compound  space group  case  method  remark  result  measured
AlMo2TiC2  P6_3/mmc  -  r2SCAN  -  shear modulus 138 GPa; Young's modulus 346 GPa  -
HgCu2GeTe2Se2  C2  -  HSE06  -  calculated least direct gap 0.42 eV; calculated band gap with spin-orbit coupling 0.31 eV  -
LiCaSnN  I4mm  (110) surface  r2SCAN+rVV10  -  surface energy 0.7 J/m²  -
MgSb2Te4  R-3m  -  r2SCAN  -  formation energy -0.4 eV per atom  -
Ba5Sb2O2  P4/mmm  -  r2SCAN  no self-trapped carrier was found  hole self-trapping energy 0.00 eV  -
chalcopyrite SnMgAs2  -  -  NEVPT2  -  energy of Co²⁺'s ⁴T1(F) band 0.887 eV; energy of Co²⁺'s ⁴T1(P) band 2.36 eV  -
Y8C5  C2/m  -  r2SCAN  -  volume 21 Å³ per atom  -
Ge2Te2S(110) surface  Cmc2_1  -  r2SCAN+rVV10  -  surface energy 0.3 J/m²  -
TlCs4Br6  P4/mnc  -  HSE06  -  calculated least direct gap 0.55 eV  -
In2CdPd2  P-3m1  -  r2SCAN  -  density 9.28 g/cm³; energy above competing phases 3 meV/atom; cohesive energy 3.31 eV/atom; states at Fermi level 0.36 per eV per atom  -
AlAs  -  -  r2SCAN  -  calculated band gap 1.8 eV  band gap = 2.2 eV (298 K)
CuPS  Pnma  -  r2SCAN+rVV10  -  shear modulus 44 GPa; Young's modulus 114 GPa  -